Computed values

Crystal, Symmetry, Case, Method, Result
Sr2RhPtSi2, P-4m2, on the lattice of Sr2RhCoSi2, DFT-r2SCAN, mean distance to the nearest neighbour 2.664 Å; mean distance from the Pt site to its 4 nearest neighbours 2.406 Å
TaNb5C6, No. 146, cell parameters taken from TaNb5N6, DFT-r2SCAN, mean distance to the nearest neighbour 2.045 Å; mean distance from the C site to its 4 nearest neighbours 2.059 Å
V2MoS6, No. 2, cell parameters taken from V2MoSe6, r2SCAN+rVV10, mean distance to the nearest neighbour 2.307 Å; mean distance from the S site to its 3 nearest neighbours 2.406 Å
Al2GeO2, I4/mmm, on the lattice of Sc2GeO2, DFT-r2SCAN, mean distance to the nearest neighbour 2.246 Å; mean distance from the Al site to its 4 nearest neighbours 1.946 Å
SrMg2P2O8, R-3, on the lattice of SrMg2As2O8, DFT-HSE06, mean distance to the nearest neighbour 1.734 Å; mean distance from the P site to its 4 nearest neighbours 1.550 Å
TaMnNi5Rh, No. 47, "+1.6% [010] uniaxial strain, lateral dimensions fixed", DFT-r2SCAN, mean distance to the nearest neighbour 2.550 Å; shortest distance from Mn to its first shell of neighbours 2.583 Å; longest distance from Mn to its first shell of neighbours 2.609 Å
C14H14Cl2ZnN2O, P-1, on the lattice of C14H14Cl2HgN2O, HSE06+D3, mean distance to the nearest neighbour 1.234 Å; mean distance from the Zn site to its 5 nearest neighbours 2.290 Å
Ca2Ti2O5, No. 123, cell parameters taken from Sr2Ti2O5, DFT-r2SCAN, mean distance to the nearest neighbour 2.127 Å; mean distance from the Ca site to its first shell of neighbours 2.745 Å